Simulation summary

crystal & system & functional & remark & ⟨abs(C_Q)⟩ of ²H over 4 sites bonded to 3 Zn [MHz] \\
\hline
amorphous oxide of Ga and Zn in the atomic ratio 1:5 & H on metal at an O vacancy holding two H (charge 0) & HSE06 on r²SCAN geometries & such values missed their lab check, which had only other elements; a learned potential made the glass; most sites include a lasting rearrangement of the glass & 0.050 \\